Simulation summary

sodium copper cobalt oxide (NaCuCoO₄) (space group P2/m, monoclinic); r2SCAN+U; net magnetic moment μ: 0.1 μB per atom